amorphous In-Ga-Zn-O (In:Ga:Zn = 5:1:3), In atom (bonded to 4 O and 1 H; to 6 O without the defect; 1.84 Å from the defect) at interstitial H (charge -1; as H on metal; nearest metals Zn at 1.7 Å, In at 1.8 Å, Zn at 2.6 Å, Zn at 3.1 Å and Ga at 3.2 Å)
functional: LAK on r2SCAN geometries
remark: such values missed their lab check, which had only other elements; a learned potential made the glass; usually not the lowest form at this charge
nuclear quadrupole interaction constant C_Q(¹¹⁵In): 110 MHz

clean Ru(0001) surface, surface Ru atom (bonded to 9 Ru, and to 2 C and Mo of the adsorbate; 0.2 Å above the adsorbate-free surface's top heavy atom; one of 2 alike) beside reacted Mo(C6H6)2 (split into C12H10Mo (on Ru) and 2 × H (on Ru)), coverage 0.99 per nm²
functional: PBEsol ΔSCF on r2SCAN+rVV10 geometries
remark: its lab check passed, but had no case like this; other products may be lower
Ru 3d5/2 core-electron binding energy (CEBE) from EF on a scale anchored to one measured line: 279.79 eV
Ru 3d5/2 relative binding energy (substrate line set to zero): -0.20 eV

an isolated pair of neutral O and Se atoms, lowest electronic state found, classical scattering by the repulsive part of the potential, by centre-of-mass energy
functional: scalar-relativistic r2SCAN
remark: not checked against measurements
momentum-transfer cross section at 100 eV: 2.49 Å²
momentum-transfer cross section at 300 eV: 1.50 Å²
momentum-transfer cross section at 1000 eV: 0.701 Å²
momentum-transfer cross section at 3000 eV: 0.313 Å²

SiI₄* → SiI₃* + I* on the Si-terminated tetragonal MoSi₂(112) surface
functional: optB88-vdW//rev-vdW-DF2
remark: not checked against measurements; an adsorbate has partly split
ΔE_rxn (species adsorbed separately): -0.48 eV

insertion reaction HfCl₄ + SiF₂ → Hf(SiClF₂)Cl₃ in the gas phase
functional: ωB97X-D3(BJ)
entropy change at 298 K and 1 bar from the separated reactants to the singlet activated complex of step 1 of 2: -167.0 J/(mol K)
zero-point correction to the barrier measured from the separated reactants for step 1 of 2 on the singlet pathway: 3.7 kJ mol⁻¹

gas-phase reaction e + InCl(AsH₃) → In(AsH₃) + Cl⁺ + 2e
functional: PBE0-D3(BJ)//ωB97X-D3(BJ)
remark: not checked against measurements
thermochemical threshold at 0 K: 17.41 eV

amorphous InGaZnO4, O atom (bonded to 2 In and 1 Ga; 3.30 Å from the defect) at an O vacancy (charge 0; the missing O was bonded to 3 In and 1 Ga; nearest metals In at 1.7 Å, In at 2.2 Å, Ga at 2.2 Å, In at 2.3 Å and Ga at 3.5 Å)
functional: r2SCAN
remark: such values missed their lab check; a learned potential made the glass; it may ionize in a larger cell
C_Q(¹⁷O): 4.68 MHz
ηQ: 0.45

added Al atom in a-CaMgSi₂O₆, mean over cells' lowest sites
functional: r2SCAN
remark: not checked against measurements; a learned potential made the glass; charge or spin leaves the guest in some cells
trap level Et − Ev (+/0): 4.07 eV

Hf(NMe2)4 adsorbed on a free monolayer of MoS2, with one top S in 16 missing, coverage 0.72 per nm², intact
functional: RPBE-D3//r2SCAN+rVV10
remark: not checked against measurements; the gap nearly closes, so it's sensitive to the cell and method
Ead (negative values indicate attraction to the surface): -0.93 eV

alpha-alumina in R3̄c, No. 167, As incorporated on the Al sublattice
functional: DD-RSH-CAM
As–O nearest-neighbour bond length for charge +2: 1.78 Å
displacement of As from the lattice site in charge state +2: 0.07 Å
As–O nearest-neighbour bond length for charge 0: 2.01 Å
displacement of As from the lattice site in charge state 0: 0.10 Å
As–O nearest-neighbour bond length for charge -1: 1.96 Å
displacement of As from the lattice site in charge state -1: 0.63 Å

amorphous In2O3, O atom (bonded to 3 In; 1.99 Å from the defect) at interstitial H (charge +1; as a hydroxyl; nearest metals In at 2.7 Å, In at 2.8 Å, In at 3.1 Å, In at 3.2 Å and In at 3.2 Å)
functional: HSE06 on r2SCAN geometries
remark: such values missed their lab check; a learned potential made the glass; includes a lasting rearrangement of the glass
C_Q(¹⁷O): 3.72 MHz

a-InGaO (In:Ga = 3:1), H atom (of a hydroxyl; nearest O at 0.972 and 2.16 Å; its O has Ga at 1.90 Å (which has 3 O), In at 2.09 Å (6 O)) at interstitial H (charge -1; as a hydroxyl; nearest metals Ga at 2.5 Å, In at 2.6 Å, In at 2.9 Å, Ga at 3.0 Å and In at 3.1 Å)
functional: HSE06 on r2SCAN geometries
remark: such values missed their lab check, which had only other elements; a learned potential made the glass; metals trap two of the electrons, and in HSE06 such forms are almost never as stable as charge +1
²H C_Q: 0.278 MHz
ηQ: 0.06